DFT results

Al2Zn3Ca (P6/mmm, #191) was studied in DFT-r2SCAN, where its heat of formation equals -0.2 eV/atom.

La3Si2 (P4/mbm, #127) was studied in DFT-r2SCAN, where its heat of formation equals -0.7 eV/atom.

Within DFT-r2SCAN, Ga2In4Ca (Cmmm, #65) is found to have a heat of formation of -0.2 eV/atom.

C12H14BiBr5N2 (P21/c) was studied in r2SCAN+rVV10, where its heat of formation equals -0.2 eV/atom.

UK2As2O9 (Pmmn, #59) was studied in DFT-r2SCAN, where its heat of formation equals -2.2 eV/atom.

Within DFT-r2SCAN, HfNbSn4 (I4/mcm) is found to have a heat of formation of -0.1 eV/atom.

Ag4CaSr (Imm2, #44) was studied in DFT-r2SCAN, where its heat of formation equals -0.3 eV/atom.

Within r2SCAN+rVV10, HgGaAlTe2Se2 (C2) is found to have a heat of formation of -0.5 eV/atom.

Pt2NiCo (Pmmm, #47) was studied in DFT-r2SCAN, where its heat of formation equals -0.1 eV/atom.

Al16Mn3Sc4 (P4/mmm, #123) was studied in DFT-r2SCAN, where its heat of formation equals -0.3 eV/atom.

Within r2SCAN+rVV10, C10H19Cl2N5O2 (P21, #4) is found to have a heat of formation of -0.4 eV/atom.

Ti7Se12 (P-1, #2) was studied in DFT-r2SCAN, where its heat of formation equals -1.3 eV/atom.